{"formula": "unimolecular gas-phase decomposition of Ta(OH)4 to Ta(OH)3 + OH", "xc": "r²SCAN-D4//ωB97X-D3(BJ)", "remark": "not checked against measurements", "dissociation energy at 0 K [eV]": 4.64}
{"formula": "reaction InFBr(g) → InF(g) + Br(g)", "xc": "ωB97M-V//ωB97X-D3(BJ)", "remark": "not checked against measurements", "dissociation energy at 0 K [eV]": 1.20}
{"formula": "the gas-phase dissociation HNsBu2 → CH3CH2CHNHCH(CH3)CH2CH3 + CH3", "case": "parent molecule: di-sec-butylamine", "xc": "PBE0-D3(BJ)//ωB97X-D3(BJ)", "remark": "not checked against measurements", "dissociation energy at 0 K [eV]": 3.26}
{"formula": "the gas-phase dissociation GeH2(OMe) → GeH(OMe) + H", "xc": "PBE0-D3(BJ)//ωB97X-D3(BJ)", "remark": "not checked against measurements", "dissociation energy at 0 K [eV]": 1.77}